Calculated properties

When initially clean m-WO3(001) after O → 2 Br exchange at 1.8 O sites per nm² (surface unit cell of 1.08 nm²) is calculated with r2SCAN+rVV10 (remark: from a provisional projection), the mean Br-W ICOHP for added Br bonded to 1 W is -4.40 eV and the mean bromine–tungsten bond order (ICOBI) for added bromine bound to 1 W is 0.85.